DFT results

formula, space group, theory, net spin moment [μB/atom]
BaCu4Se3, "P4/mmm, tetragonal", r²SCAN, 0.0